Compound	System	Functional	Remark	E_LUMO − E_vac of the slab (after the step, any gaseous product desorbed) [eV]
Si(111), with one Cl on each top Si atom	etch step (*Si)3SiCl + HF(g) → (*Si)3SiF + HCl(g) (HF replacing Cl), 1.15 nm² cell	HSE06-D3(BJ)//r²SCAN+rVV10	its k-points omit Γ, so the gap may be too wide	-4.66